{"compound": "AuCoO2", "space_group": "R-3m, no. 166", "system": "(10-10) surface plane, 8.3 Å thick", "method": "PBEsol", "remark": "doubtful", "work function Φ [eV]": 5.04}
{"compound": "PuCl3", "space_group": "P63/m, no. 176", "system": "(0001) surface plane, 8.3 Å thick", "method": "PBEsol", "remark": "doubtful", "work function Φ [eV]": 5.39}
{"compound": "Nb8Ru", "system": "(101)-oriented film, ~9 Å thick ({310} of the parent cubic lattice)", "method": "r2SCAN", "work function Φ [eV]": 3.65}
{"compound": "Sr5Zn2", "space_group": "C2/c, no. 15", "system": "(001) surface plane, 8.1 Å thick", "method": "SG4", "work function Φ [eV]": 2.59}
{"compound": "Ni3AuBi8", "space_group": "R-3, no. 148", "system": "(0001) surface plane, 11.2 Å thick", "method": "SG4", "remark": "doubtful: the cells may differ in a second way, such as a distortion that only some of them made, so their differences needn't come from the stated change", "work function Φ [eV]": 3.92}
{"compound": "Cu2Sb3", "space_group": "R-3c, no. 167", "system": "(10-10) surface plane, 8.1 Å thick", "method": "HSE06", "remark": "doubtful: the cells may differ in a second way, such as a distortion that only some of them made, so their differences needn't come from the stated change", "work function Φ [eV]": 4.56}
{"compound": "FePd2Zn", "space_group": "P4/mmm, no. 123", "system": "(110) surface plane, 5.9 Å thick", "method": "WC", "work function Φ [eV]": 4.44}
{"compound": "Cu2SiSe4", "space_group": "I-42m", "system": "(101) surface, 18.9 Å film", "method": "r2SCAN+SOC", "work function Φ [eV]": 5.67}
{"compound": "ordered FeGa0.2Al0.8", "space_group": "P4/mmm, no. 123", "system": "(110) surface plane, 8.1 Å thick", "method": "r2SCAN", "remark": "doubtful", "work function Φ [eV]": 4.67}
{"compound": "TaSn2S4Se2", "space_group": "Cm, no. 8", "system": "2D form, thickness 1 layer", "method": "r2SCAN+D3(BJ)", "work function Φ [eV]": 5.53}
{"compound": "MgNi5", "system": "(010)-oriented film, approx. thickness 11 Å, Pd instead of the outermost Ni", "method": "HSE06", "remark": "doubtful", "work function Φ [eV]": 4.77}
{"compound": "Ta2Ge", "space_group": "Pnma", "system": "(100) surface, 13.6 Å film", "method": "HSE06", "work function Φ [eV]": 3.52}
{"compound": "V4Pd5", "system": "(001)-oriented film, approx. thickness 7 Å, Pt instead of the outermost Pd", "method": "PBEsol", "work function Φ [eV]": 4.81}
{"compound": "TiNbMoS6", "system": "2D form", "method": "SCAN", "work function Φ [eV]": 6.18}
{"compound": "WIr", "space_group": "P4/mmm", "system": "(110) surface, 9.7 Å film", "method": "r2SCAN", "work function Φ [eV]": 4.78}
{"compound": "MgHf2Ir3", "space_group": "P4/mmm, no. 123", "system": "(101) surface plane, 9.0 Å thick", "method": "HSE06", "work function Φ [eV]": 3.57}
{"compound": "rock-salt YS", "system": "(001) surface plane, 10.9 Å thick", "method": "LDA", "work function Φ [eV]": 2.60}
{"compound": "FeIr2Rh", "space_group": "Pmm2", "system": "(110) surface, 8.7 Å film", "method": "optB88-vdW", "remark": "not the ground state", "work function Φ [eV]": 5.17}
{"compound": "MgY2Ag", "system": "(110)-oriented film, approx. thickness 10 Å, Cd instead of the outermost Ag", "method": "PBEsol", "work function Φ [eV]": 3.75}
{"compound": "BaGa4", "space_group": "I4/mmm", "system": "(100) surface, 11.3 Å film", "method": "PBEsol", "work function Φ [eV]": 3.60}
{"compound": "FeCu2Al4", "space_group": "R-3m, no. 166", "system": "(0001) surface plane, 19.7 Å thick", "method": "r2SCAN", "remark": "doubtful", "work function Φ [eV]": 4.51}
{"compound": "VAlO3", "space_group": "P21/m, no. 11", "system": "(100) surface plane, 19.6 Å thick", "method": "PBEsol", "remark": "not the ground state", "work function Φ [eV]": 4.60}
{"compound": "Ti2Co7", "system": "(001)-oriented film, ~12 Å thick", "method": "r2SCAN", "remark": "doubtful", "work function Φ [eV]": 4.71}
{"compound": "Sc3Zn2Ga", "space_group": "P4/mmm", "system": "(110) surface, 4.7 Å film", "method": "vdW-DF3-opt1", "work function Φ [eV]": 3.93}